First-principles data

Crystal & Symmetry & System & measured & Method & Remark & Result \\
\hline
B2 TiPt & Pm-3m & - & - & GGA-PBE & - & density of states within about 0.2 eV of the Fermi level 1.461 states/eV per atom; mean Fermi velocity 3.799 10⁵ m/s \\
rhombohedral ordered InP$_{0.2}$As$_{0.8}$ & R3m & - & - & r²SCAN & doubtful: it includes the strain energy of another functional's geometry & formation energy -0.38 eV per atom \\
rutile magnesium fluoride & - & - & band gap = 12.2 eV & PBE+D3 & - & calculated smallest direct gap 6.666 eV \\
CuAl2-type NiZr$_{2}$ & - & -0.8% (001) biaxial strain & - & BLYP & - & density of states within about 0.2 eV of the Fermi level 1.121 states/eV per atom; energy relative to the unstrained cell 1.123 meV/atom; mean in-plane stress, positive in tension -1.279 GPa \\
tetragonal Mo$_{2}$VAs & I-42m & - & - & GGA-PBE & - & formation energy -0.18 eV per atom \\
hexagonal ThFe2H2 & No. 191 & - & - & PET-OMat-S (machine-learned potential) & - & bulk modulus 109 GPa \\
cubic AlRu$_{2}$Mo & Fm-3m & - & - & r²SCAN & - & density of states within about 0.2 eV of the Fermi level 0.919 states/eV per atom; mean Fermi velocity 2.539 10⁵ m/s \\
orthorhombic SnBa$_{2}$ & Pnma & +4.5% uniaxial deformation along [001], cell otherwise fixed & - & GGA-PBE & doubtful: the gap is so narrow that the bands may be crossed or inverted & calculated band gap 0.06 eV \\
monoclinic Zn$_{6}$SeTe$_{5}$ & Cm & - & - & GGA-PBEsol & - & formation energy -0.44 eV per atom \\
monoclinic ZnC$_{2}$Se$_{2}$ & Pc & at p = 4 GPa & - & GGA-PBEsol & - & longest distance from Se to its first shell of neighbours 2.056 Å; change in volume -5.554 % \\
monoclinic V$_{2}$TaN$_{3}$ & Cm & - & - & MACE-MPA-0 (machine-learned potential) & - & volume 9.5 Å³ per atom \\
hexagonal HgO & P3121 & - & formation enthalpy = -90.18 kJ/mol (trigonal, 298.15 K) & r2SCAN+D3(BJ) & - & formation energy -0.40 eV per atom \\